We ran DFT-r2SCAN on K₂NaTlZn₆O₈ (No. 1) and found that its lattice thermal conductivity along a at 300 K by the Boltzmann equation in r2SCAN is 0.80 W/(m K), its lattice thermal conductivity along b at 300 K by the Boltzmann equation in r2SCAN is 0.80 W/(m K), its lattice thermal conductivity along c at 300 K by the Boltzmann equation in r2SCAN is 1.19 W/(m K), its free path beyond which half of the heat is carried at 300 K by the Boltzmann equation in r2SCAN is 1.9 nm, its mean lattice thermal conductivity with one isotope of each element at 300 K by the Boltzmann equation in r2SCAN is 0.90 W/(m K) and its share of the heat-carrying phonons' scattering that is by four-phonon collisions at 300 K by the Boltzmann equation in r2SCAN is 21.0 %.

When Ra₃GaN₃ (No. 62) (temperature: 300) is calculated with DFT-r2SCAN, the lattice thermal conductivity along c at 300 K by the Boltzmann equation in r2SCAN is 0.59 W/(m K).

We ran r²SCAN+rVV10 on Be₄TeS₃ (No. 121) (temperature: 300) and found that its lattice thermal conductivity along c at 300 K by the Boltzmann equation in r2SCAN is 39.81 W/(m K).

When Sc₄MgB₄ON₂ (No. 156) is calculated with DFT-r2SCAN, the density is 3.73 g/cm³, the energy above competing phases is 55 meV/atom, the cohesive energy is 6.20 eV/atom and the states at Fermi level is 0.16 per eV per atom.

When AsSe₂ (No. 164) is calculated with r²SCAN, for the best-conducting or the mean polarisation (remark: above a zero of ε1 at 0.81 eV that is too damped to count), the energy of the lowest plasmon for the best-conducting or the mean polarisation is 8.12 eV.

When wurtzite GaAs (No. 186) (temperature: 300) is calculated with DFT-r2SCAN, the lattice thermal conductivity along c at 300 K by the Boltzmann equation in r2SCAN is 36.59 W/(m K). Experiment gives GaAs (F-43m) a thermal conductivity of 0.46 W/(cm K) (300 K).

We ran DFT-r2SCAN on Li₂CuNi₇TiO₁₁ (No. 1) and found that its density is 6.00 g/cm³, its energy above competing phases is 37 meV/atom and its cohesive energy is 4.99 eV/atom.

We ran DFT-r2SCAN on Ca₄YN₃ (No. 166) and found that its bulk modulus is 48 GPa.

When Ca₂CrRe₂O₁₂ (No. 4) is calculated with DFT-r2SCAN, the electronic permittivity by r2SCAN is 2.79.

We ran r²SCAN+rVV10 on ScSnSe₃ (No. 162) and found that its density is 4.92 g/cm³, its energy above competing phases is 144 meV/atom and its cohesive energy is 4.23 eV/atom.

We ran r²SCAN+U on SrMn(CO₃)₂ (No. 155) and found that its volume is 12.2 Å³ per atom.

When SnSi (P63mc) is calculated with r²SCAN+rVV10, the volume is 27.0 Å³ per atom.